First-principles data

Within PBEsol on HSE06 geometries, Ti on Al's site next to Y on Al's site in wurtzite AlN [P63mc] (charge 0, spin 1/2, about Cs symmetry, nucleus: Al with 4 N at 1.88 to 1.92 Å, 2.99 Å from the atom with the most spin) is found to have a ²⁷Al nuclear quadrupole coupling constant (NQCC) of 2.84 MHz and a spin density integrated over the atom's Voronoi cell of 0.012 electrons.